Computed values

| Compound | Symmetry | System | Method | Remark | Result | observed |
|---|---|---|---|---|---|---|
| Cu3Au-type TiIr₃ | - | tungsten-on-iridium substitution, 4.17% W doping | DFT-PBEsol | - | electronic DOS in a window of about ±0.4 eV centered on the Fermi energy 0.719 states/eV per atom | - |
| NiSn₂ | Fm-3m | - | DFT-r2SCAN | doubtful: the k-mesh, or the interpolation on it, may be too coarse | bulk modulus B 92 GPa | - |
| D024 TiPt₃ | P6₃/mmc | gold-on-platinum substitution (site 1 of 2), 1/24 substitution | GAM | - | electronic DOS in a window of about ±0.4 eV centered on the Fermi energy 0.581 states/eV per atom | - |
| NbS | P3m1 | V substituting for Nb, 1 in 18 | DFT-HSE06 | - | electronic DOS in a window of about ±0.4 eV centered on the Fermi energy 0.488 states/eV per atom | - |
| Ta₄N₅ | I4/m | antimony-on-tantalum substitution, 1/16 substitution | DFT-HSE06 | - | electronic DOS in a window of about ±0.4 eV centered on the Fermi energy 0.140 states/eV per atom | - |
| Ti₂MoSi₂ | P4/mbm | neutral titanium-on-molybdenum antisite defect, 40-atom supercell | OFR2 | - | electronic DOS in a window of about ±0.4 eV centered on the Fermi energy 0.488 states/eV per atom | - |
| FeCo₃Pt | P2₁/m | (010) surface, thickness t = 7.2 Å | DFT-r2SCAN | - | electronic DOS in a window of about ±0.2 eV centered on the Fermi energy 0.777 states/eV per atom; spin polarization around the Fermi energy -57.78 %; highest spin moment of any atom 3.198 Bohr magnetons | - |
| L12 TiPd₃ | Pm-3m | vanadium-on-titanium substitution, 1/8 substitution | TM | - | spin polarization around the Fermi energy 22.46 %; highest spin moment of any atom 1.724 Bohr magnetons | - |
| Zr6C5O | C2/m | (010) surface, 4.9 Å film | DFT-HSE06 | - | electronic DOS in a window of about ±0.2 eV centered on the Fermi energy 0.348 states/eV per atom | - |
| CoO₈Cl₂ | R-3 | two-dimensional (2D) nanosheet, 1 monolayer | DFT-r2SCAN | - | electron affinity 5.94 eV | - |
| CoCuInBi | Pmc2₁ | (010) surface, thickness t = 11.0 Å | BEEF-vdW | - | computed electronic band gap 0.00 eV | - |
| lithium hafnium chloride | R-3 | - | vdW-DF2 | doubtful | effective mass of electrons 2.88 mₑ | - |
| MnSe | P63/mmc | (11-20) surface, 7.5 Å film | DFT-r2SCAN | not the ground state; doubtful: it includes the strain energy of another functional's geometry | surface formation energy 0.51 J/m^2 | - |
| Y₃LuN₂Bi₂ | Imma | - | DFT-PBEsol | - | volume 22.4 Å³ per atom | - |
| Au3TaSe4 | P-43m | - | DFT-PBEsol | - | effective mass of electrons 0.17 mₑ | - |
| Sb₆STe₈ | Cm | neutral tellurium-site vacancy (site 5 of 5), 30-atom cell, μ_i = μ_i(pure element) | BEEF-vdW | doubtful: it includes the strain energy of another functional's geometry | formation enthalpy 1.20 eV | - |
| strontium stannate | Imma | phosphorus-on-oxygen substitution (4-fold site), 2.78% P doping | DFT-PBEsol | - | computed largest eigenvalue gap in the neighborhood of the Fermi level 0.466 eV; computed HOMO-LUMO gap 0.466 eV | SrSnO3 (Pnma): optical gap = 3.88 eV (298 K, direct allowed transition, undoped, UV-visible absorption) |
| Y₂CuGe₆ | Amm2 | (010) surface, thickness t = 4.0 Å | PET-OMAD-S (machine-learned potential) | - | surface formation energy 0.99 J/m^2 | - |
| IrNi₆Cu | P4/mmm | iron-on-nickel substitution (next to 4 Ir and 8 Ni), 1/24 substitution | DFT-r2SCAN | doubtful: it includes the strain energy of another functional's geometry | substitution energy -0.26 eV | - |
| K₂SrZn₂SeS₃ | Cm | - | SevenNet-0+D3(BJ) (machine-learned potential) | - | volume 25.2 Å³ per atom | - |
| Cs₃RbBi₄H₄ | P1 | - | DFT-HSE06 | doubtful: it includes the strain energy of another functional's geometry | mixing enthalpy with respect to C2/m CsBiH and C2/m RbBiH 1.313 meV per atom | - |
| HfZr₅N₅ | C2/m | (100) surface, thickness t = 4.8 Å | DFT-HSE06 | doubtful: it includes the strain energy of another functional's geometry | surface formation energy 3.06 J/m^2 | - |
| alpha-cristobalite germanium oxide | - | platinum-on-germanium substitution, 1/8 substitution | DFT-r2SCAN | - | net spin magnetic moment per cell 2 Bohr magnetons; highest spin moment of any atom 0.780 Bohr magnetons | - |
| AsTe₂ | P-3m1 | (10-11) surface, thickness t = 15.0 Å | DFT-HSE06 | - | computed electronic band gap 0.00 eV | - |
| barium iron tantalate | Fm-3m | neutral tantalum-site vacancy, 40-atom supercell | DFT-PBEsol | not the ground state; doubtful: the moment doesn't fit the electron count, so bands are partly filled on this k-mesh | net spin magnetic moment per cell 14.33 Bohr magnetons; highest spin moment of any atom 3.185 Bohr magnetons | - |
| MoOCl3 | C2 | neutral Cl vacancy (site 1 of 3), 30-atom cell, from the pure elements | rVV10 | - | formation enthalpy 2.92 eV | - |
| Cu2PS4 | I-42m | (100) surface, 13.3 Å film | MACE-MPA-0 (machine-learned potential) | - | surface formation energy 0.20 J/m^2 | - |
| Zr₃NbGa₂C₂ | P3m1 | neutral carbon-site vacancy (next to 6 Zr), 32-atom cell, μ_i = μ_i(pure element) | DFT-HSE06 | doubtful: it includes the strain energy of another functional's geometry | formation enthalpy 3.27 eV | - |
| CaCuSb | P6₃/mmc | (11-20) surface, thickness t = 4.4 Å | DFT-r2SCAN | - | electron affinity 2.95 eV | - |
| CsRbBr2F2 | I4mm | - | HSEsol+SOC | - | computed electronic band gap 3.63 eV | - |
| aluminium arsenate | Cmmm | (100) surface, thickness t = 6.0 Å | DFT (LDA) | - | electron affinity 8.19 eV | - |
| Ta3NbP4 | Imm2 | (100) surface, 4.9 Å film | DFT-r2SCAN | - | average nearest-neighbor distance ⟨d_NN⟩ 2.489 Å; slab thickness d between the centres of the outermost atoms 3.801 Å; shortest nearest-neighbor distance 2.467 Å | - |